Calculated properties

We ran r²SCAN+rVV10 on tetragonal (P42/nmc) Hf0.5Zr0.5O2 with Ga on 3.12% of the cation sites and P on 3.12% of the cation sites (stress-free, one quasi-random Hf15Zr15GaPO64 cell) (remark: not checked against measurements) and found that its shortest edge of the pseudocubic cell is 5.056 Å, its middle edge of the pseudocubic cell is 5.062 Å and its longest edge of the pseudocubic cell is 5.190 Å.
We ran PBEsol on titanium-doped Hf0.5Zr0.5O2 in the polar Pca2_1 phase, Ti on 12.5% of cation sites (Hf14Zr14Ti4O64 SQS (one configuration), (001) film strained biaxially by +2%, collective polarization reversal with role reversal of polar and spacer layers) (remark: not checked against measurements) and found that its switching barrier is 0.9 meV per formula unit, its energy of the reversed state relative to the start, with the dopants left in place is -4.4 meV per formula unit and its spontaneous polarization (half the charge switched along c) is 39.1 μC/cm².
When a Zr–Li defect pair (Zr(Si)–Li(i)) in α-quartz silica (P3221, No. 154) (charge 0, spin 1/2, about C2 symmetry, nucleus: O with 2 Si at 1.60 to 1.62 Å, 3.86 Å from the atom with the most spin, mean of 2 alike) is calculated with HSE06, the isotropic ¹⁷O hyperfine coupling a is -1.95 MHz, the axial ¹⁷O hyperfine coupling b (A∥ = a + 2b) is -0.21 MHz, the quadrupole coupling eQVzz/h of ¹⁷O is -5.05 MHz, the field-gradient asymmetry η is 0.31 and the net spin on the atom (in its Voronoi cell) is 0.001 electrons.
We ran HSE06-D3(BJ)//r²SCAN+rVV10 with a CCSD(T) cluster correction on the etch step (*Ge)SiH2Cl + HCl(g) → *GeH + SiH2Cl2(g) (HCl breaking the last Si-Ge back bond) on Ge(111) with a monolayer of H (one on each outermost Ge atom) (simulation cell of 1.25 nm²) (remark: not checked against measurements) and found that its adsorption energy before reaction (negative if bound) is -0.20 eV, its reaction energy (from the separated reactants to the separated products) is -0.39 eV, its reaction energy (from the separated reactants to the adsorbed products, before desorption) is -0.69 eV and its desorption energy of the gaseous product is 0.30 eV.
When a neutral C atom on As's site in clean InAs(110) (1.57 nm² cell) is calculated with r²SCAN+rVV10, the mean length of the C atom's bonds to the host (in the top atomic layer) is 2.18 Å, the mean length of the C atom's bonds to the host (in the second atomic layer) is 2.22 Å, the mean length of the C atom's bonds to the host (in the third atomic layer) is 2.23 Å, the mean length of the C atom's bonds to the host (in the fourth atomic layer) is 2.23 Å and the mean length of the C atom's bonds to the host (in the sixth atomic layer) is 2.23 Å.
When one Ga atom on free-standing single-layer 1H-MoS2 with a lone substitutional Re on one Mo position (adsorbed state, 81-atom supercell of the sheet) is calculated with HSE06+rVV10 on r²SCAN+rVV10 geometries, the highest filled level relative to the vacuum (on the atom's side) is -4.78 eV and the lowest empty level relative to the vacuum (on the atom's side) is -3.99 eV.
When a Mg–Cu defect pair (Mg(Al)–Cu(i)) in sapphire (aluminum oxide) (charge 0, atom: Mg with 6 O at 1.94 to 2.09 Å, 1 Cu at 2.15 Å and 1 Al at 2.48 Å, part of the defect) is calculated with PBEsol ΔSCF on r²SCAN geometries (remark: such values missed their lab check, which had only other elements; the frozen core may make Mg's shifts 10 to 20% too large), the core-level Mg 2p binding-energy shift (relative to Mg on Al's site at charge -1) is 0.42 eV.
We ran ωB97X-D3(BJ) on the gas-phase ligand exchange Ir(EtCp)(cod) + AlCl3 → Ir(cod)Cl + Al(EtCp)Cl2 (cod: 1,5-cyclooctadiene) and found that its Ir-C distance (reacting bond in the first reactant) is 2.21 Å, its Ir-C Mayer bond order (reacting bond in the first reactant) is 1.95, its Hirshfeld charge on the Ir in the first reactant is 0.19 e, its Al-Cl distance (reacting bond in the second reactant) is 2.07 Å, its Al-Cl Mayer bond order (reacting bond in the second reactant) is 1.27 and its Hirshfeld charge on the Al in the second reactant is 0.54 e.
We ran RPBE on W substituting for Ni at the Σ3 (111)[1-10] symmetric tilt grain boundary in CsCl-type NiAl (1.76 at/nm² of solute) (remark: not checked against measurements) and found that its segregation energy from the same sort of site in bulk NiAl (negative if bound) (most stable site) is -0.33 eV.
When Al(CH3)* + H* → Al* + CH4* on the Pt(111) surface is calculated with harmonic transition-state theory on RPBE//rev-vdW-DF2, the log10 of the forward rate constant in s⁻¹ (200 °C, per site at unit coverages) is -4.7, the log10 of the forward rate constant in s⁻¹ (300 °C, per site at unit coverages) is -1.7, the log10 of the forward rate constant in s⁻¹ (400 °C, per site at unit coverages) is 0.4 and the log10 of the backward rate constant in s⁻¹ (300 °C, per site at unit coverages) is 4.0.
When the reaction Zr-O + H2 → Zr-H + H-O of one molecule with one Zr-O bond in Zr2Al2O7 in non-crystalline form (one typical site: 2.21 Å bond, attacked Zr with 7 O neighbors, leaving O with 2 Al and 1 Zr neighbors, angles to the bond 97° and 139°) is calculated with PBE0-D3(BJ) on r²SCAN+rVV10 geometries (remark: not checked against measurements; a learned potential made the glass; the search is unsure in glasses with a metal), the energy of the molecule beside the bond before it reacts (relative to the free gas and the empty glass) is 0.94 eV.
When an O atom (bonded to 2 Ga and 1 Zn at 1.82 to 2.06 Å) (the higher in coupling of 2 such) in amorphous gallium-zinc oxide (5:1 Ga:Zn) (defect-free, melt-quenched sample 4) is calculated with r²SCAN with semicore states (remark: such values missed their lab check; a learned potential made the glass), the quadrupole coupling C_Q of ¹⁷O is 4.53 MHz.
We ran r²SCAN+rVV10 on antipolar orthorhombic (Pbca) ZrO2 with La on 6.25% of the cation sites and compensating vacancies on 1.56% of the O sites (clamped to the polar phase's (001) plane at +3% biaxial strain, in its own lowest orientation, one quasi-random Zr30La2O63 cell) and found that its mean Bader charge of La is 2.15 e, its mean Bader charge of Zr is 2.68 e and its mean Bader charge of O is -1.34 e.
When a Ga atom (bonded to 5 O at 1.83 to 2.02 Å) in amorphous indium-gallium oxide (1:5 In:Ga) (defect-free, melt-quenched sample 3) is calculated with LAK on r²SCAN geometries (remark: such values missed their lab check; a learned potential made the glass), the quadrupole coupling C_Q of ⁷¹Ga is -14.9 MHz.
When the band of the antisymmetric deformation of CH3 bonded to Si (mixed with the antisymmetric deformation of CH3 bonded to N; umbrella of CH3 bonded to N; 7 modes per cell) at the reacting site after the step SiMe3(NMe2) → SiMe3* + NMe2* on clean Cu(111) surface (in-plane cell area of 0.9 nm²) is calculated with PBEsol (remark: such values missed their lab check in r2SCAN+rVV10; the product may have lower forms), the harmonic wavenumber (intensity-weighted mean) is 1362 cm-1.
We ran PBEsol on HSE06 geometries on Mn on Mg's site in MgO (Fm-3m) (charge 0, spin 5/2, about Oh symmetry, nucleus: Mg with 6 O at 2.06 to 2.11 Å, 4.22 Å from the atom with the most spin, mean of 6 alike) and found that its quadrupole coupling eQVzz/h of ²⁵Mg is -1.71 MHz and its net spin on the atom (in its Voronoi cell) is 0.005 electrons.